Simulation summary

Compound & Symmetry & System & Method & Calculated band gap [eV] \\
\hline
tetragonal intermetallic Zr3PdZn2 & P4/mmm, tetragonal & - & DFT (PBEsol) & 0.00 \\
monoclinic Pt3TeSSe4 & Cm, monoclinic & - & r2SCAN+D3(BJ) & 0.00 \\
orthorhombic lanthanum ditelluride (LaTe2) & Pmmn, orthorhombic & at the lattice parameters of LaSe2 & DFT (r2SCAN) & 0.00 \\
cubic rubidium cesium mercury telluride (RbCsHgTe) & F-43m, cubic & - & DD-RSH-CAM & 2.80 \\